HSE06 run on BiO6Pb2V [P4/mmm, tetragonal] (remark: not the ground state) finished: net moment = 0.11 μB/atom